Task: estimate the LAK ΔSCF on r²SCAN geometries result for the O atom (of those within 4 Å) whose 1s level changes most at interstitial H (charge -1) in amorphous InGaZnO_x (In/Ga/Zn molar ratio 1/2/1) (remark: not checked against measurements; a learned potential made the glass; most sites include a lasting rearrangement of the glass; most sites probably have a lower form).
Answer: scatter (1σ) of the core-level O 1s binding-energy shift (over 31 sites) 0.44 eV

Task: estimate the HSE06 ΔSCF on r²SCAN geometries result for a hydroxyl's O at interstitial H (charge +1) in amorphous InGaZnO_x (In/Ga/Zn molar ratio 1/3/6) (remark: a learned potential made the glass; some sites aren't minima in HSE06; some sites include a lasting rearrangement of the glass).
Answer: scatter (1σ) of the core-level O 1s binding-energy shift (over 31 sites) 0.47 eV

Task: estimate the HSE06 ΔSCF on r²SCAN geometries result for the O atom (of those within 4 Å) whose 1s level changes most at an O vacancy holding one H (charge -1; with two electrons trapped on metals) in amorphous InGaZnO_x (In/Ga/Zn molar ratio 2/3/1) (remark: not checked against measurements; a learned potential made the glass; some sites may ionize in a larger cell; some sites aren't minima in HSE06; some sites include a lasting rearrangement of the glass; most sites are probably less stable than at charge +1).
Answer: scatter (1σ) of the core-level O 1s binding-energy shift (over 30 sites) 0.53 eV

Q: What does HSE06 ΔSCF on r²SCAN geometries give for a hydroxyl's O at interstitial H (charge -1; with two electrons trapped on metals) in amorphous InGaZnO_x (In/Ga/Zn molar ratio 1/1/4) (remark: a learned potential made the glass; most sites may ionize in a larger cell; some sites aren't minima in HSE06; some sites include a lasting rearrangement of the glass; most sites are probably less stable than at charge +1)?
A: The scatter (1σ) of the core-level O 1s binding-energy shift (over 26 sites) is 0.56 eV.

Task: estimate the r²SCAN ΔSCF result for a hydroxyl's O at interstitial H (charge +1) in amorphous Ga2O3 (a-Ga2O3) (remark: a learned potential made the glass; some sites include a lasting rearrangement of the glass).
Answer: scatter (1σ) of the core-level O 1s binding-energy shift (over 31 sites) 0.34 eV

Task: estimate the LAK ΔSCF on r²SCAN geometries result for the O atom (of those within 4 Å) whose 1s level changes most at an O vacancy holding one H (charge +1) in amorphous In2O3 (a-In2O3) (remark: not checked against measurements; a learned potential made the glass; some sites include a lasting rearrangement of the glass).
Answer: scatter (1σ) of the core-level O 1s binding-energy shift (over 21 sites) 0.31 eV